Calculated properties

Crystal & Space group & Case & Method & Result \\
\hline
B2AsSb & P-4m2 & -2.25% strain along [001], no Poisson relaxation & HSE06 & calculated energy gap 1.22 eV \\
BiFe4As & Imma & - & r2SCAN & lowest zone-centre optic mode frequency (negative when imaginary) 74.85 cm^-1 \\